formula; space group; case; theory; remark; conduction band minimum below the vacuum level [eV]
ordered In0.5Al0.5P0.25As0.75(010); Cm; 10.3 Å slab; DFT-PBEsol; -; 4.37
Ga5P3As2; I-4m2; (100) surface, 5.9 Å film; DFT-PBE; -; 4.81
GST-124; -; two-dimensional (2D) nanosheet; DFT-PBE; doubtful; 4.84
OsSnS(100); Pmn21; 7.6 Å slab; DFT-PBEsol; -; 4.37